With AM05, we obtain for BiAsO4 [I41/amd] an average electron effective mass of 1.64 m₀. With rVV10, we obtain for C3H20N4S10 [Fmm2] (at 1 GPa) a lowest zone-center optical phonon frequency (negative if imaginary) of 18.94 cm-1.